1. cubic CdRh<sub>2</sub>S<sub>4</sub> (Fd-3m, cubic): Boltzmann equation in r²SCAN share of the lattice thermal conductivity that is tunnelling between modes at 300 K by the Boltzmann equation in r2SCAN 1.00 %, ratio of the best direction's lattice thermal conductivity to the worst's at 300 K by the Boltzmann equation in r2SCAN 1.00, lattice thermal conductivity in its worst direction at 300 K by the Boltzmann equation in r2SCAN 17.61 W/(m K), mean width of the phonons, as a share of their frequency, at 300 K by the Boltzmann equation in r2SCAN 0.40 %, mean lattice thermal conductivity in r2SCAN at 300 K 17.6 W/(m K)
2. monoclinic strontium zinc tungstate (Sr<sub>2</sub>ZnWO<sub>6</sub>) (P2<sub>1</sub>/c, monoclinic): Boltzmann equation in r²SCAN share of the lattice thermal conductivity that is tunnelling between modes at 300 K by the Boltzmann equation in r2SCAN 19.51 %, ratio of the best direction's lattice thermal conductivity to the worst's at 300 K by the Boltzmann equation in r2SCAN 1.16, lattice thermal conductivity in its worst direction at 300 K by the Boltzmann equation in r2SCAN 2.44 W/(m K), mean width of the phonons, as a share of their frequency, in r2SCAN at 300 K 3.5 %, mean lattice thermal conductivity in r2SCAN at 300 K 2.63 W/(m K)